Relaxed structures from a DFT study of an O vacancy near the interface of SiO2 on relaxed Si0.25Ge0.75(001)

They can include metastable forms and reference structures, such as a clean host or a free molecule. Learned potentials proposed many of the starting structures, and made any amorphous part.

A periodic cell (Ge70H4O71Si66, charge +1, net moment 1 μB), relaxed in r2SCAN:
211
Lattice="11.2212 0 0 0 11.2212 0 0.0683 0.5976 30.4881" pbc="T T T"
O 10.562 5.481 0.016
H 2.652 8.407 0.005
O 5.344 9.239 0.448
O 3.507 11.04 0.446
Ge 6.641 1.119 0.52
Ge 1.678 7.351 0.527
Si 4.81 4.756 0.712
Si 6.692 6.319 0.69
Si 1.057 1.695 0.789
Si 9.64 4.447 0.879
Si 10.084 10.266 0.95
Si 5.882 8.31 1.699
Si 2.659 0.305 1.798
Ge 5.634 2.872 1.949
Ge 2.92 5.742 1.886
Ge 8.32 0.142 2.043
Ge 0.078 8.516 2.01
Ge 11.029 3.035 2.176
Ge 8.297 5.69 2.305
Ge 4.102 1.539 3.318
Ge 4.303 7.214 3.285
Ge 7.013 9.769 3.327
Ge 1.531 9.965 3.322
Ge 1.452 4.385 3.383
Ge 9.686 1.546 3.529
Ge 9.826 7.178 3.47
Ge 6.995 4.139 3.587
Si 2.902 8.578 4.742
Ge 5.54 11.258 4.69
Si 2.808 2.955 4.777
Ge 0.012 5.732 4.836
Ge 5.561 5.699 4.798
Si 8.446 8.564 4.834
Ge 11.23 11.308 4.757
Si 8.415 2.897 4.999
Ge 1.409 1.547 6.148
Ge 1.46 7.194 6.142
Ge 6.963 1.445 6.188
Si 4.161 4.32 6.181
Si 9.836 4.323 6.236
Ge 7.04 7.123 6.161
Si 4.201 9.926 6.17
Si 9.827 9.935 6.18
Ge 5.569 2.92 7.563
Ge 11.227 2.928 7.594
Ge 2.804 5.732 7.57
Ge 8.438 5.723 7.597
Ge 5.608 8.551 7.552
Ge 11.229 8.562 7.574
Ge 2.818 11.334 7.559
Ge 8.432 11.305 7.583
Ge 4.179 1.54 9.018
Ge 9.811 1.528 9.009
Ge 1.418 4.321 9.01
Ge 7.024 4.295 8.999
Ge 4.198 7.157 8.99
Ge 9.812 7.162 9.015
Ge 1.426 9.939 9.02
Ge 7.027 9.915 9.006
Si 8.445 2.933 10.394
Si 2.822 2.961 10.406
Ge 5.586 5.718 10.391
Ge 11.198 5.705 10.408
Si 2.833 8.55 10.403
Si 8.412 8.556 10.4
Ge 5.614 11.342 10.409
Ge 11.217 11.337 10.434
Ge 1.44 1.579 11.806
Ge 7.057 1.564 11.798
Si 4.185 4.334 11.779
Si 9.798 4.3 11.78
Ge 1.427 7.123 11.768
Ge 7.005 7.156 11.776
Si 4.218 9.93 11.764
Si 9.778 9.926 11.758
Ge 8.406 5.705 13.143
Ge 11.155 8.509 13.098
Ge 5.634 3.025 13.166
Ge 11.218 2.983 13.218
Ge 2.805 5.69 13.216
Ge 5.569 8.55 13.203
Ge 8.453 11.332 13.199
Ge 2.887 11.354 13.157
Ge 1.37 9.925 14.419
Ge 4.324 1.576 14.584
Ge 9.813 1.581 14.63
Ge 9.806 7.065 14.569
Ge 4.121 7.165 14.645
Ge 7.059 9.894 14.611
Ge 1.416 4.321 14.731
Ge 6.979 4.448 14.673
Si 2.64 8.568 15.929
Ge 0.057 11.328 15.936
Si 2.86 2.851 16.03
Si 8.404 3.013 15.974
Si 8.491 8.503 15.965
Ge 5.738 11.351 16.032
Ge 11.212 5.797 16.148
Ge 5.569 5.913 16.145
Ge 3.736 10.35 17.042
Si 2.007 0.845 17.103
Si 10.299 9.508 17.118
Si 4.255 4.285 17.342
Si 0.804 7.817 17.262
Si 7.217 1.561 17.352
Ge 9.861 4.193 17.497
Si 7.047 7.375 17.481
H 10.869 3.146 17.996
O 8.46 0.956 18.287
O 3.288 5.1 18.447
Si 5.521 2.662 18.534
O 7.688 6.272 18.494
O 6.488 8.571 18.494
H 3.907 9.995 18.518
O 9.909 9.967 18.664
O 1.813 0.827 18.771
O 4.354 1.563 18.926
O 0.963 7.684 18.922
Si 8.838 5.45 19.277
Si 9.039 11.129 19.371
O 0.879 5.18 19.621
Si 2.92 1.589 19.666
Si 2.39 4.641 19.707
O 2.333 3.063 19.849
O 9.912 6.531 19.866
O 6.067 3.185 19.983
Si 0.299 6.652 19.971
Si 6.671 9.238 19.957
O 7.723 10.454 20.039
O 9.99 0.651 20.486
O 5.241 9.809 20.517
O 8.105 4.737 20.573
O 5.607 5.595 20.919
Si 6.595 4.317 20.975
O 7.18 8.116 21.034
O 3.164 1.001 21.142
O 3.006 5.191 21.095
O 3.933 7.634 21.143
O 0.71 7.064 21.48
Si 4.225 6.108 21.56
Si 4.413 9.072 21.702
Si 10.531 11.507 21.972
O 3.097 9.867 22.21
O 10.121 9.961 22.175
Si 2.533 11.383 22.337
O 0.923 11.574 22.288
O 6.47 3.638 22.459
Si 6.955 8.112 22.633
O 5.5 8.814 22.913
O 9.754 1.235 23.041
Si 0.475 6.799 23.043
O 4.29 6.002 23.176
O 7.002 6.587 23.178
O 11.012 5.365 23.363
O 8.123 8.868 23.436
Si 9.707 9.147 23.497
O 10.656 7.869 23.629
O 3.216 0.718 23.731
O 1.88 6.898 23.851
Si 6.464 3.28 24.006
Si 9.12 1.952 24.341
O 7.48 2.069 24.281
O 9.631 3.464 24.413
Si 3.28 6.336 24.383
O 4.945 2.741 24.637
Si 10.134 4.963 24.661
Si 7.277 6.1 24.695
O 9.953 10.016 24.8
O 6.6 4.618 24.894
O 8.857 5.936 24.903
Si 3.946 1.299 25.006
O 3.11 4.888 25.13
O 3.955 7.383 25.4
O 9.492 1.164 25.698
O 6.598 7.157 25.715
O 2.98 2.319 25.829
Si 3.868 3.669 25.788
O 11.056 5.069 25.972
Si 10.212 10.973 26.033
O 4.793 11.549 25.954
O 0.59 11.184 26.202
Si 5.195 7.584 26.43
O 5.194 9.122 26.928
O 4.626 3.996 27.132
O 2.882 10.408 27.241
Si 4.49 10.544 27.254
O 9.625 10.279 27.366
Si 10.867 5.037 27.575
Si 1.487 11.149 27.556
O 4.997 6.57 27.67
O 9.329 5.43 27.939
O 1.727 1.451 28.021
O 11.281 3.543 28.051
O 6.855 4.691 28.236
Si 5.281 5.064 28.195
O 0.662 6.117 28.228
Si 10.364 9.774 28.719
O 0.688 10.296 28.667
O 4.976 11.149 28.671
Si 0.937 2.524 28.93
O 10.416 8.172 28.873
Si 8.123 5.333 29.029
Si 0.22 7.054 29.498
O 4.583 4.899 29.624
H 7.36 2.253 29.737
O 7.55 6.729 29.683
O 9.581 10.442 29.95
O 0.078 1.695 30.065
O 1.911 3.204 30.059
O 8.682 4.385 30.235
Si 5.052 11.297 30.326

A periodic cell (Ge70H4O71Si66, charge +1, net moment 1 μB), relaxed in r2SCAN:
211
Lattice="11.2212 0 0 0 11.2212 0 0.0683 0.5976 30.4881" pbc="T T T"
O 10.514 5.526 0.114
Ge 1.679 7.386 0.383
O 3.535 11.142 0.427
Ge 6.64 1.217 0.455
O 5.342 9.326 0.457
Si 10.172 10.557 0.6
Si 6.672 6.396 0.708
Si 4.769 4.872 0.762
Si 9.565 4.498 0.937
Si 1.117 1.699 0.992
Si 5.901 8.4 1.692
Ge 0.176 8.776 1.809
Ge 8.407 0.272 1.911
Si 2.808 0.359 1.862
Ge 5.678 2.978 1.919
Ge 2.9 5.875 1.898
Ge 11.017 3.123 2.216
Ge 8.291 5.819 2.339
Ge 7.117 9.867 3.242
Ge 4.21 1.647 3.337
Ge 4.325 7.309 3.288
Ge 9.894 7.372 3.33
Ge 1.597 10.041 3.322
Ge 1.486 4.478 3.378
Ge 9.711 1.59 3.538
Ge 7.014 4.226 3.594
Ge 5.645 0.119 4.657
Ge 0.053 0.149 4.759
Si 2.846 3.036 4.768
Ge 5.57 5.774 4.797
Ge 0.037 5.878 4.755
Si 2.943 8.651 4.75
Si 8.508 8.661 4.783
Si 8.441 2.97 4.987
Ge 1.453 1.623 6.135
Ge 7.087 7.206 6.114
Ge 1.491 7.267 6.133
Si 4.268 10.013 6.135
Ge 7.011 1.518 6.197
Si 4.188 4.391 6.186
Si 9.873 4.429 6.175
Si 9.867 9.998 6.176
Ge 2.872 0.182 7.537
Ge 5.653 8.62 7.525
Ge 0.037 3.022 7.554
Ge 5.598 2.984 7.562
Ge 2.825 5.796 7.569
Ge 8.468 5.796 7.564
Ge 0.04 8.622 7.571
Ge 8.475 11.368 7.582
Ge 4.215 1.598 9.018
Ge 9.854 1.603 8.985
Ge 1.445 4.379 9.008
Ge 7.063 4.361 8.98
Ge 4.239 7.22 8.967
Ge 9.842 7.212 9.006
Ge 1.472 9.999 8.998
Ge 7.063 9.971 8.999
Si 2.847 3.009 10.402
Si 8.476 2.987 10.377
Ge 5.617 5.771 10.374
Ge 11.22 5.752 10.407
Si 2.867 8.6 10.387
Si 8.441 8.601 10.392
Ge 0.035 11.398 10.409
Ge 5.644 11.388 10.408
Si 9.816 9.974 11.735
Ge 1.468 1.623 11.805
Ge 7.091 1.612 11.787
Si 9.825 4.337 11.78
Si 4.218 4.381 11.766
Ge 1.459 7.168 11.758
Ge 7.035 7.195 11.772
Si 4.243 9.97 11.76
Ge 8.425 5.729 13.142
Ge 11.181 8.549 13.088
Ge 11.239 3.013 13.223
Ge 5.657 3.062 13.158
Ge 2.828 5.722 13.207
Ge 5.587 8.577 13.196
Ge 2.904 11.386 13.156
Ge 8.489 11.371 13.181
Ge 1.391 9.953 14.428
Ge 4.338 1.61 14.573
Ge 9.842 1.599 14.64
Ge 9.833 7.088 14.556
Ge 4.143 7.184 14.645
Ge 7.089 9.927 14.581
Ge 1.446 4.345 14.732
Ge 7.003 4.465 14.678
Si 8.499 8.52 15.936
Si 2.66 8.585 15.931
Si 2.877 2.863 16.042
Si 8.423 3.02 15.984
Ge 0.077 11.337 15.961
Ge 5.755 11.374 15.995
Ge 11.235 5.814 16.145
Ge 5.573 5.912 16.146
Ge 3.776 10.363 17.028
Si 2.039 0.846 17.125
Si 10.305 9.493 17.111
Si 7.213 1.554 17.343
Si 0.833 7.822 17.284
Si 4.275 4.277 17.37
Ge 9.895 4.195 17.492
Si 7.056 7.382 17.453
H 10.914 3.143 17.957
O 8.428 0.881 18.254
O 7.746 6.271 18.411
O 3.328 5.083 18.489
O 6.479 8.53 18.493
H 3.987 10.009 18.496
Si 5.54 2.651 18.559
O 9.863 9.899 18.647
O 1.864 0.776 18.786
O 1.009 7.687 18.938
O 4.38 1.56 18.982
Si 8.873 5.474 19.249
Si 8.995 11.064 19.358
O 0.909 5.178 19.602
Si 2.937 1.558 19.718
Si 2.406 4.606 19.735
O 2.309 3.025 19.812
O 9.95 6.56 19.814
O 6.144 3.206 19.957
Si 0.334 6.644 19.981
Si 6.642 9.159 19.983
O 7.683 10.392 20.039
O 9.972 0.597 20.43
O 8.134 4.798 20.536
O 5.198 9.687 20.532
Si 6.67 4.289 21.014
O 7.155 8.028 21.046
O 3.001 5.094 21.146
O 5.596 5.499 21.072
O 3.159 0.99 21.197
O 3.901 7.522 21.27
O 0.708 6.987 21.51
Si 4.2 5.995 21.702
Si 4.384 8.986 21.757
Si 10.529 11.405 21.902
O 10.094 9.851 22.049
O 3.103 9.838 22.236
O 0.907 11.465 22.213
O 6.762 3.534 22.429
Si 2.521 11.351 22.395
Si 6.93 8.018 22.655
O 5.489 8.732 22.949
O 9.753 1.101 22.983
Si 0.498 6.787 23.094
O 6.995 6.505 23.221
O 4.193 5.848 23.315
O 8.091 8.825 23.411
Si 9.672 9.087 23.398
O 11.144 5.344 23.543
O 10.579 7.794 23.594
O 3.048 0.67 23.831
Si 6.486 3.081 23.947
O 1.896 7.042 23.864
O 5.058 2.36 24.147
O 9.721 3.369 24.223
Si 9.191 1.866 24.283
O 7.58 1.951 24.335
Si 3.19 6.312 24.501
Si 10.136 4.831 24.695
Si 7.239 5.92 24.716
O 9.961 10.014 24.651
Si 3.99 1.422 24.914
O 6.583 4.436 24.857
O 8.839 5.778 24.93
O 2.752 5 25.333
O 3.954 7.367 25.456
O 9.691 1.146 25.657
O 3.029 2.388 25.794
O 6.579 6.99 25.759
Si 10.284 10.89 25.912
O 4.74 11.608 25.942
O 10.909 4.708 26.117
O 0.673 10.949 26.113
Si 5.216 7.579 26.445
Si 2.97 3.863 26.466
O 5.266 9.155 26.862
O 4.38 4.138 27.246
O 9.648 10.156 27.216
Si 4.544 10.579 27.19
O 2.941 10.371 27.345
Si 1.48 10.971 27.505
Si 10.666 4.797 27.696
O 4.99 6.689 27.783
O 9.164 5.337 27.994
O 1.412 1.282 28.053
Si 5.113 5.147 28.267
O 0.51 5.863 28.311
O 10.867 3.299 28.373
O 6.667 4.677 28.401
Si 10.33 9.641 28.581
O 0.678 10.077 28.592
O 5.033 11.177 28.64
O 10.321 8.053 28.826
Si 0.675 2.275 29.045
Si 7.977 5.319 29.097
Si 0.148 6.959 29.47
H 7.339 2.333 29.656
O 4.406 5.05 29.716
O 7.513 6.771 29.711
O 9.585 10.469 29.764
O 1.696 3.008 30.065
H 2.781 8.911 30.235
O 8.583 4.423 30.335
Si 5.072 11.36 30.271
O 11.257 1.304 30.411

A periodic cell (Ge70H4O71Si66, charge +1, net moment 1 μB), relaxed in r2SCAN:
211
Lattice="11.2212 0 0 0 11.2212 0 0.0683 0.5976 30.4881" pbc="T T T"
O 10.658 5.508 0.037
O 11.192 0.385 0.252
Ge 1.711 7.44 0.435
O 5.424 9.306 0.428
O 3.62 11.126 0.401
Ge 6.705 1.188 0.46
Si 1.05 1.566 0.63
Si 6.736 6.392 0.7
Si 9.678 4.489 0.833
Si 4.844 4.85 0.778
Si 10.149 10.444 0.765
Si 2.794 0.433 1.74
Si 5.938 8.392 1.688
Ge 5.728 2.947 1.936
Ge 2.938 5.86 1.877
Ge 0.153 8.694 1.91
Ge 8.397 0.23 1.994
Ge 11.123 3.049 2.029
Ge 8.382 5.771 2.279
Ge 4.202 1.625 3.294
Ge 1.487 4.431 3.296
Ge 4.339 7.31 3.265
Ge 7.103 9.853 3.281
Ge 1.622 10.08 3.262
Ge 9.911 7.311 3.37
Ge 9.773 1.635 3.462
Ge 7.077 4.226 3.56
Ge 5.623 0.106 4.66
Ge 0.074 0.162 4.721
Si 2.861 3.03 4.732
Si 2.95 8.671 4.72
Ge 0.063 5.813 4.75
Ge 5.609 5.778 4.767
Si 8.515 8.635 4.797
Si 8.496 2.967 4.964
Ge 1.468 1.621 6.109
Si 4.212 4.387 6.141
Ge 7.098 7.194 6.119
Ge 1.509 7.254 6.086
Si 4.266 10.003 6.136
Si 9.89 10.003 6.141
Ge 7.037 1.513 6.15
Si 9.898 4.412 6.183
Ge 2.875 0.181 7.537
Ge 5.619 2.979 7.537
Ge 2.851 5.796 7.547
Ge 0.057 8.614 7.547
Ge 5.66 8.612 7.532
Ge 0.06 3.004 7.562
Ge 8.484 5.787 7.571
Ge 8.488 11.36 7.567
Ge 4.23 1.6 8.998
Ge 9.86 1.596 8.975
Ge 1.465 4.384 8.99
Ge 7.071 4.353 8.97
Ge 4.245 7.216 8.962
Ge 9.855 7.217 8.992
Ge 1.476 9.993 8.984
Ge 7.073 9.973 8.987
Si 2.862 3.011 10.401
Si 8.483 2.982 10.383
Ge 5.624 5.766 10.379
Ge 11.233 5.755 10.405
Si 2.869 8.599 10.392
Si 8.449 8.601 10.396
Ge 0.038 11.39 10.412
Ge 5.652 11.389 10.408
Si 9.818 9.976 11.739
Ge 1.471 1.626 11.794
Ge 7.093 1.613 11.788
Si 9.831 4.342 11.777
Si 4.223 4.383 11.77
Ge 1.462 7.17 11.758
Ge 7.04 7.194 11.769
Si 4.245 9.974 11.758
Ge 11.182 8.55 13.099
Ge 11.245 3.017 13.231
Ge 5.662 3.062 13.17
Ge 2.828 5.725 13.218
Ge 8.425 5.729 13.155
Ge 5.588 8.577 13.199
Ge 2.905 11.395 13.162
Ge 8.489 11.375 13.193
Ge 1.387 9.965 14.429
Ge 4.335 1.618 14.585
Ge 9.83 7.095 14.564
Ge 7.084 9.928 14.582
Ge 9.841 1.608 14.65
Ge 1.446 4.352 14.746
Ge 7 4.463 14.697
Ge 4.138 7.192 14.651
Si 8.493 8.528 15.943
Si 2.653 8.601 15.933
Si 8.422 3.021 16.011
Ge 0.072 11.345 15.971
Ge 5.744 11.369 15.998
Si 2.886 2.88 16.065
Ge 11.223 5.817 16.159
Ge 5.556 5.91 16.16
Ge 3.761 10.377 17.041
Si 2.031 0.868 17.135
Si 10.286 9.511 17.133
Si 7.193 1.544 17.349
Si 0.819 7.84 17.272
Si 4.262 4.297 17.429
Si 7.044 7.379 17.442
Ge 9.889 4.205 17.53
H 10.915 3.156 17.985
O 8.381 0.87 18.291
O 7.742 6.271 18.395
O 3.295 5.086 18.537
O 6.448 8.518 18.473
H 3.973 10.027 18.509
Si 5.542 2.652 18.584
O 9.842 9.916 18.669
O 1.841 0.816 18.788
O 1.008 7.713 18.916
O 4.353 1.6 19.014
Si 8.861 5.509 19.276
Si 8.946 11.053 19.401
O 0.871 5.224 19.644
Si 2.906 1.582 19.745
Si 2.362 4.633 19.79
O 9.931 6.615 19.812
O 2.276 3.047 19.874
O 6.269 3.117 19.955
Si 0.317 6.71 19.989
Si 6.589 9.115 19.979
O 7.633 10.349 20.05
O 9.901 0.596 20.483
O 5.122 9.594 20.506
O 8.106 4.861 20.563
Si 6.693 4.22 21.043
O 7.094 7.97 21.029
O 5.493 5.297 21.128
O 3.133 0.959 21.199
O 2.905 5.144 21.205
O 0.692 7.176 21.484
O 4.002 7.436 21.557
Si 4.405 8.972 21.836
Si 4.175 5.864 21.866
Si 10.496 11.444 21.958
O 3.087 9.799 22.248
O 9.969 9.933 22.169
O 0.888 11.411 22.193
O 6.884 3.463 22.446
Si 2.498 11.31 22.394
Si 6.895 7.974 22.644
O 9.856 1.232 23.042
O 5.591 8.909 22.971
Si 0.48 6.872 23.056
O 10.862 5.502 23.248
O 6.671 6.472 23.197
O 8.196 8.485 23.4
O 4.09 5.533 23.455
Si 9.662 9.098 23.505
O 10.828 8.033 23.743
O 3.026 0.63 23.824
O 1.865 6.8 23.861
O 5.168 2.159 24.044
Si 6.53 3.013 23.954
Si 9.318 1.949 24.388
O 7.708 2.023 24.44
O 9.893 3.438 24.415
Si 10.056 5.015 24.562
Si 3.111 6.122 24.617
O 8.651 5.78 24.744
Si 7.049 5.881 24.666
O 6.443 4.382 24.843
O 9.605 10.056 24.77
Si 4.045 1.34 24.868
O 3.883 7.284 25.438
O 2.654 4.956 25.641
O 9.816 1.193 25.731
O 3.164 2.385 25.717
O 6.483 6.936 25.765
O 10.923 5.351 25.881
O 4.737 11.516 25.916
Si 10.203 10.871 25.989
O 0.596 10.717 26.093
Si 5.121 7.519 26.454
Si 3.026 3.713 26.627
O 5.169 9.085 26.875
Si 4.494 10.532 27.19
O 4.468 4.026 27.314
O 9.559 10.254 27.343
O 2.891 10.381 27.371
Si 10.769 5.164 27.466
Si 1.416 10.994 27.469
O 1.345 1.348 27.766
O 4.913 6.624 27.791
O 11.158 3.644 27.898
O 9.248 5.545 27.908
Si 1.385 2.92 28.154
O 0.619 6.17 28.175
O 6.772 4.741 28.316
Si 5.186 5.101 28.271
O 5.055 11.141 28.61
Si 10.289 9.745 28.686
O 0.628 10.211 28.656
O 10.318 8.15 28.909
Si 8.07 5.412 29.009
Si 0.213 7.091 29.455
H 7.455 2.354 29.711
O 4.531 4.968 29.741
O 7.544 6.817 29.688
O 1.662 2.929 29.772
O 9.504 10.425 29.922
O 8.686 4.479 30.211
Si 5.138 11.337 30.235
H 2.794 9.047 30.392

A periodic cell (Ge70H4O71Si66, charge +2), relaxed in r2SCAN:
211
Lattice="11.2212 0 0 0 11.2212 0 0.0683 0.5976 30.4881" pbc="T T T"
O 10.545 5.476 0.09
Ge 1.684 7.38 0.393
O 5.328 9.301 0.444
Ge 6.631 1.198 0.466
O 3.513 11.124 0.463
Si 10.17 10.539 0.607
Si 4.77 4.82 0.715
Si 6.665 6.366 0.686
Si 9.586 4.479 0.944
Si 1.116 1.705 1.073
Si 5.893 8.372 1.682
Ge 0.169 8.759 1.817
Ge 8.4 0.246 1.915
Si 2.798 0.34 1.907
Ge 5.67 2.958 1.926
Ge 2.907 5.837 1.869
Ge 10.996 3.115 2.27
Ge 8.287 5.803 2.323
Ge 7.106 9.841 3.24
Ge 4.324 7.272 3.274
Ge 9.886 7.354 3.332
Ge 1.585 10.017 3.34
Ge 4.209 1.633 3.358
Ge 1.492 4.469 3.387
Ge 9.691 1.561 3.56
Ge 7.016 4.211 3.589
Ge 5.645 0.099 4.665
Si 2.942 8.62 4.747
Ge 0.046 0.129 4.774
Si 2.845 3.025 4.78
Ge 5.572 5.755 4.796
Ge 0.036 5.867 4.76
Si 8.501 8.645 4.785
Si 8.428 2.953 4.997
Ge 1.448 1.609 6.14
Ge 7.083 7.19 6.117
Ge 1.487 7.253 6.141
Si 4.263 9.99 6.133
Ge 7.002 1.504 6.209
Si 4.188 4.38 6.193
Si 9.869 4.413 6.176
Si 9.858 9.981 6.184
Ge 2.868 0.165 7.537
Ge 5.65 8.605 7.528
Ge 0.032 3.009 7.557
Ge 5.591 2.971 7.571
Ge 2.823 5.784 7.573
Ge 8.466 5.782 7.566
Ge 0.036 8.61 7.577
Ge 8.471 11.356 7.589
Ge 4.208 1.584 9.02
Ge 9.851 1.592 8.989
Ge 7.06 4.35 8.984
Ge 1.443 4.367 9.008
Ge 4.236 7.209 8.972
Ge 9.838 7.2 9.008
Ge 1.468 9.989 9.002
Ge 7.058 9.96 9.001
Si 2.842 2.997 10.403
Si 8.473 2.978 10.38
Ge 11.22 5.742 10.406
Ge 5.614 5.763 10.378
Si 2.865 8.591 10.39
Si 8.437 8.592 10.393
Ge 0.032 11.389 10.414
Ge 5.64 11.378 10.408
Si 9.811 9.965 11.738
Ge 1.466 1.614 11.808
Ge 7.086 1.602 11.787
Si 9.823 4.332 11.777
Si 4.212 4.372 11.766
Ge 1.456 7.16 11.758
Ge 7.031 7.192 11.774
Si 4.243 9.962 11.762
Ge 8.427 5.73 13.138
Ge 11.177 8.54 13.088
Ge 11.236 3.01 13.218
Ge 5.655 3.055 13.154
Ge 2.827 5.719 13.21
Ge 5.587 8.575 13.203
Ge 2.905 11.376 13.156
Ge 8.48 11.36 13.184
Ge 1.391 9.939 14.424
Ge 4.343 1.6 14.569
Ge 9.834 1.597 14.628
Ge 9.828 7.088 14.563
Ge 4.142 7.184 14.649
Ge 7.086 9.918 14.6
Ge 1.435 4.346 14.727
Ge 7.002 4.469 14.666
Si 2.654 8.576 15.94
Ge 0.069 11.335 15.937
Si 2.873 2.861 16.017
Si 8.417 3.025 15.968
Si 8.502 8.514 15.96
Ge 5.754 11.372 16.012
Ge 5.588 5.919 16.143
Ge 11.227 5.813 16.151
Ge 3.761 10.364 17.03
Si 2.023 0.852 17.092
Si 10.313 9.504 17.114
Si 7.224 1.572 17.344
Si 4.274 4.28 17.33
Si 0.82 7.818 17.293
Ge 9.874 4.195 17.491
Si 7.062 7.38 17.487
H 10.884 3.143 17.975
O 8.46 0.936 18.261
O 3.317 5.099 18.437
Si 5.524 2.656 18.536
O 7.712 6.275 18.491
O 6.493 8.559 18.512
H 3.947 10.016 18.506
O 9.896 9.943 18.655
O 1.829 0.817 18.758
O 4.375 1.539 18.933
O 0.962 7.67 18.956
Si 8.843 5.435 19.28
Si 9.031 11.113 19.351
O 0.9 5.149 19.579
Si 2.935 1.57 19.663
Si 2.414 4.625 19.689
O 2.363 3.049 19.833
O 9.926 6.495 19.89
O 6.033 3.209 19.986
Si 0.313 6.603 19.984
Si 6.673 9.226 19.977
O 7.718 10.45 20.039
O 9.997 0.639 20.449
O 5.243 9.791 20.545
O 8.098 4.722 20.57
Si 6.585 4.325 20.982
O 5.622 5.623 20.955
O 3.147 0.981 21.144
O 3.023 5.17 21.082
O 7.188 8.11 21.061
O 3.907 7.63 21.168
O 0.732 6.914 21.517
Si 4.217 6.104 21.572
Si 4.409 9.06 21.728
Si 10.517 11.444 21.925
O 10.145 9.874 22.059
O 3.103 9.866 22.248
Si 2.511 11.373 22.344
O 0.897 11.548 22.29
O 6.449 3.638 22.465
Si 6.963 8.108 22.66
O 5.493 8.778 22.94
O 9.663 1.114 22.994
Si 0.466 6.706 23.084
O 4.264 5.988 23.191
O 7.065 6.593 23.235
O 8.117 8.924 23.437
Si 9.72 9.091 23.396
O 11.097 5.264 23.535
O 10.545 7.734 23.539
O 3.168 0.738 23.745
O 1.858 6.924 23.903
Si 6.427 3.263 24.006
Si 9.033 1.852 24.278
O 7.394 2.003 24.263
O 9.55 3.365 24.316
Si 3.262 6.329 24.402
O 4.893 2.753 24.652
Si 10.119 4.803 24.735
Si 7.311 6.062 24.742
O 10.137 9.97 24.651
O 6.6 4.589 24.91
Si 3.918 1.299 25.016
O 8.886 5.835 24.99
O 3.06 4.876 25.142
O 3.97 7.354 25.422
O 9.417 1.05 25.633
Si 3.818 3.663 25.81
O 6.622 7.115 25.767
O 2.961 2.289 25.898
Si 10.219 10.897 25.922
O 4.798 11.545 25.935
O 10.949 4.661 26.116
O 0.575 11.197 26.17
Si 5.209 7.571 26.447
O 5.201 9.12 26.932
O 4.562 4.016 27.158
O 9.627 10.095 27.2
O 2.887 10.428 27.212
Si 4.5 10.549 27.234
Si 1.445 11.046 27.519
Si 10.719 4.781 27.704
O 4.986 6.588 27.711
O 9.22 5.325 27.992
O 1.512 1.299 28.179
Si 5.197 5.073 28.234
O 0.563 5.859 28.293
O 10.937 3.287 28.372
O 6.753 4.646 28.353
O 0.674 10.069 28.543
Si 10.33 9.614 28.574
O 4.95 11.176 28.659
O 10.341 8.029 28.826
Si 0.701 2.276 29.133
Si 8.034 5.302 29.097
Si 0.18 6.94 29.471
H 7.307 2.308 29.651
O 4.458 4.937 29.651
O 7.526 6.743 29.689
O 9.604 10.466 29.747
O 1.69 3.042 30.154
H 2.778 8.907 30.229
O 8.615 4.395 30.33
Si 5.045 11.351 30.308
O 11.257 1.306 30.446
